amorphous SiO2 with 4.1 F per nm², etch step (*O)2SiF2 + CHF3(g) → (*O)SiF3 + *OCHF2 (CHF3 breaking the Si-O back bond), at the Si that starts bonded to F at 1.56, F at 1.58, O at 1.60 and O at 1.61 Å, whose 1.61 Å bond breaks, 1.45 nm² cell by r2SCAN+rVV10 (remark: one edge is a state of the slab's back; one patch of a glass that a learned potential made; one site of one small amorphous model; the surface is metastable, as it has a lower form) -> theoretical gap of the thin slab with its surface states (before the step) 6.49 eV, theoretical gap of the thin slab with its surface states (at the transition state) 2.87 eV, theoretical gap of the thin slab with its surface states (with the products adsorbed) 6.52 eV
Si(100)-(2×1):H with one H per dimer atom, etch step (*Si)2(*SiH)Si(OH) + H2O(g) + NH3(g) → (*Si)(*SiH)Si(OH)2 + *SiH + NH3(g) (H2O breaking the Si-Si back bond, with NH3 as the proton's relay), 1.18 nm² cell by HSE06-D3(BJ)//r2SCAN+rVV10 (remark: its k-points omit Γ, so the gap may be too wide; the saddle covers only a later part of the step) -> theoretical gap of the thin slab with its surface states (at the transition state) 1.93 eV
(111)-oriented germanium in which every top surface atom carries one H atom, etch step (*Ge)3GeH + HF(g) + HF(g) → (*Ge)3GeF + HF(g) + H2(g) (HF replacing H, with a second HF as the proton's relay), 1.25 nm² cell by HSE06-D3(BJ)//r2SCAN+rVV10 (remark: its k-points omit Γ, so the gap may be too wide) -> theoretical gap of the thin slab with its surface states (before the step) 1.82 eV, highest occupied level of the slab (before the step, relative to vacuum) -4.88 eV, lowest unoccupied level of the slab (before the step, relative to vacuum) -3.06 eV, theoretical gap of the thin slab with its surface states (at the transition state) 1.69 eV, theoretical gap of the thin slab with its surface states (after the step, with any gaseous product gone) 1.81 eV, highest occupied level of the slab (after the step, with any gaseous product gone, relative to vacuum) -5.17 eV
Si0.5Ge0.5(100)-(2×1), with one F on each dimer atom, etch step H(g) → H (on the site's neighbour Si), with the surface's Ge-Si parted (the first reaction of H• near the Si-Si back bond of (*GeF)(*Si)2SiF), at a site with one Si that starts bonded to Si at 2.35, Ge at 2.40, Ge at 2.40 and Ge at 2.40 Å, 1.22 nm² cell by HSE06-D3(BJ)//r2SCAN+rVV10 (remark: its k-points omit Γ, so the gap may be too wide; one random arrangement of the alloy) -> theoretical gap of the thin slab with its surface states (before the step) 1.82 eV, highest occupied level of the slab (before the step, relative to vacuum) -7.38 eV, lowest unoccupied level of the slab (before the step, relative to vacuum) -5.55 eV, theoretical gap of the thin slab with its surface states (with the products adsorbed) 0.81 eV
β-Si3N4(0001) (NH2: 6.0 nm⁻², NH: 6.0 nm⁻²), etch step (*N)2(*NH)SnF + HF(g) → (*N)2SnF2···*NH2 (HF adding across the Sn-N back bond (to *NH); Sn in place of the reacting Si atom), 1.50 nm² cell by HSE06-D3(BJ)//r2SCAN+rVV10 (remark: the saddle may be that of another motion) -> theoretical gap of the thin slab with its surface states (at the transition state) 4.40 eV